Task: estimate the r2SCAN+rVV10 result for the Vac_Te (q = 0) defect (site 6 of 6) in monoclinic BiSb₃Te₆ (space group Cm) (30-atom simulation cell, with respect to the elemental phases) (remark: doubtful: it includes the strain energy of another functional's geometry).
Answer: energy of formation 1.67 eV

Q: What does PET-MAD-S 1.6 (machine-learned potential) give for a neutral B vacancy (site 1 of 3) in hP12-WB2 (space group P63/mmc) (48-atom cell, B-rich)?
A: The energy of formation is 2.58 eV.

Q: What does PET-OMAD-S (machine-learned potential) give for the Vac_Zn (q = 0) defect in trigonal Cd₂ZnSeTe₂ (space group P3m1) (24-atom simulation cell, with respect to the elemental phases)?
A: The energy of formation is 2.18 eV.

Task: estimate the DFT (LDA) result for the Cd_Te (q = 0) defect in trigonal CdZnSeTe (space group P3m1) (36-atom simulation cell, with respect to the elemental phases) (remark: doubtful: it includes the strain energy of another functional's geometry).
Answer: energy of formation 3.18 eV